Calculated properties

Task: estimate the PBEsol result for Al5RhZr (#123).
Answer: bulk modulus 120 GPa

Task: estimate the rVV10 result for SrBaTeBr2 (#10).
Answer: bulk modulus 20 GPa

Q: What does PBEsol give for AlGaInAs3 (#20)?
A: The bulk modulus is 65 GPa.

Task: estimate the PET-MAD-S 1.6 (machine-learned potential) result for HfZr2Rh6Ga3 (Immm).
Answer: bulk modulus 181 GPa

Task: estimate the PBEsol result for SnCuLa (#216).
Answer: bulk modulus 74 GPa

Q: What does PET-MAD-S 1.6+D3(BJ) (machine-learned potential) give for InAl4As4Sb (Imm2)?
A: The bulk modulus is 63 GPa.

Task: estimate the PET-OMat-S (machine-learned potential) result for Nb7Ge (#200).
Answer: bulk modulus 163 GPa

Task: estimate the PBEsol result for Ga3In3P5As (#156).
Answer: bulk modulus 71 GPa

Q: What does PET-OMAD-S (machine-learned potential) give for Ti2TaZrSi4 (#6)?
A: The bulk modulus is 154 GPa.

Task: estimate the PBEsol result for Na3IF2 (#164).
Answer: bulk modulus 29 GPa

Q: What does PET-OMAD-S (machine-learned potential) give for In7P2As4Sb (#160)?
A: The bulk modulus is 54 GPa.

Task: estimate the PBEsol result for PtLaO4 (#2).
Answer: bulk modulus 94 GPa

Task: estimate the rVV10 result for TlInH2S2 (P-1).
Answer: bulk modulus 13 GPa

Task: estimate the PBEsol result for Zn2CdMgTe4 (#38).
Answer: bulk modulus 44 GPa

Task: estimate the PBEsol result for In4AlN5 (I-4m2).
Answer: bulk modulus 147 GPa

Task: estimate the PBEsol result for ScHf2B6 (P6/mmm).
Answer: bulk modulus 242 GPa

Task: estimate the r²SCAN result for GaIn4PSb4 (#160).
Answer: bulk modulus 47 GPa

Task: estimate the PET-OMat-S (machine-learned potential) result for Nb3MoV8 (P-4m2).
Answer: bulk modulus 181 GPa

Task: estimate the PET-OMAD-S (machine-learned potential) result for Nb3Sb (#223) (at 8 GPa).
Answer: bulk modulus 201 GPa

Q: What does GFN1-xTB (tight binding) give for GaIn4P3As2 (#160)?
A: The bulk modulus is 63 GPa.

Task: estimate the PET-OMat-S (machine-learned potential) result for HfAu6Ga (P4/mmm) (remark: doubtful: it relaxed to a cell whose proportions differ from the given one's by over 8%).
Answer: bulk modulus 112 GPa

Task: estimate the PBEsol result for PtLa2 (#140).
Answer: bulk modulus 58 GPa

Task: estimate the PBEsol result for InNi5Te (#123).
Answer: bulk modulus 159 GPa

Q: What does MACE-MPA-0 (machine-learned potential) give for Ag3Rh3Mo2 (#38)?
A: The bulk modulus is 136 GPa.